Simulation summary

With r2SCAN+rVV10, we obtain for one Re atom on substrate-free monolayer 1H-WS2 with an isolated O_S point defect in the top S sublayer (at the energy maximum along the penetration reaction coordinate) a shortest Re-W distance of 2.41 angstrom and a ΔE_def(sheet) of 7.98 eV.